We ran DFT-PBEsol on Sc3B5As8 (Pm, No. 6) and found that its mean distance from As to its nearest neighbour is 2.063 Å.